Be diffusion along the coincidence interface of Rh(111) with Ti-terminated TiN(111), matched at 16:13 surface cells, rotated by 13.9°, TiN strained by -0.4% and -0.4% by r²SCAN (remark: this method missed its lab check; an idealized interface) => excess energy of Be on a substitutional site over the most favorable Be configuration there 0.00 eV, energy difference between the Be interstitial or interstitialcy and the most stable state of Be there 1.03 eV